cubic TaRuPt4 (#216) by PBEsol+DMFT -> largest long-lived d-shell local moment in the paramagnetic state 0.800 μB, instantaneous d-shell moment (maximum over sites) 1.730 μB, quasiparticle mass enhancement factor m*/mb 1.642